First-principles data

crystal; system; theory; remark; thermochemical threshold E_th(0 K) [eV]
electron-attachment-induced fragmentation of vapor-phase SbO2 into SbO⁻ and neutral O; -; r2SCAN-D4//ωB97X-D3(BJ); not checked against measurements; 1.62
Cl⁻ formation from gas-phase HfCl by electron attachment with loss of atomic Hf; -; PBE0-D3(BJ)//ωB97X-D3(BJ); "not checked against measurements; an atom's spin-orbit lowering may be too small"; 1.52
gas-phase Ru(PH3)⁺ production via e⁻ + Ru(CO)(PH3) → Ru(PH3)⁺ + CO + 2e⁻; -; ωB97M-V//ωB97X-D3(BJ); "not checked against measurements; a ground state's spin is unsure"; 8.12
production of CF3⁻ plus GeH2 by dissociative attachment of a free electron to vapor-phase GeH2(CF3); -; r2SCAN-D4//ωB97X-D3(BJ); not checked against measurements; 0.62
the gas-phase dissociative electron attachment e⁻ + Mg(SMe)2 → Mg(SMe)⁻ + SMe; -; ωB97M-V//ωB97X-D3(BJ); not checked against measurements; 1.81
gas-phase dissociative ionization e⁻ + GaCpCl2 → GaCl2⁺ + Cp + 2 e⁻; -; B2GP-PLYP-D3(BJ)//ωB97X-D3(BJ); not checked against measurements; 10.86
the gas-phase dissociative electron attachment e⁻ + InMe2(NH2) → InMe2 + NH2⁻; -; r2SCAN-D4//ωB97X-D3(BJ); not checked against measurements; 2.51
gas-phase dissociative electron attachment e⁻ + GaF3(PMe3) → GaF2(PMe3) + F⁻; -; B2GP-PLYP-D3(BJ)//ωB97X-D3(BJ); not checked against measurements; 2.34
gas-phase dissociative ionization e⁻ + InEt2 → InEt⁺ + C2H5 + 2 e⁻; -; B2GP-PLYP-D3(BJ)//ωB97X-D3(BJ); not checked against measurements; 7.72
SnFCl2 + F⁻ channel of DEA to gaseous SnF2Cl2; -; ωB97M-V//ωB97X-D3(BJ); not checked against measurements; 1.25
gas-phase dissociative electron attachment e⁻ + SiMe2(NC4H8) → SiMe2 + NC4H8⁻; ligand: pyrrolidino; ωB97M-V//ωB97X-D3(BJ); not checked against measurements; 2.25
gas-phase ion-pair dissociation e⁻ + GeBr3 → GeBr2⁺ + Br⁻ + e⁻; -; ωB97M-V//ωB97X-D3(BJ); not checked against measurements; 7.78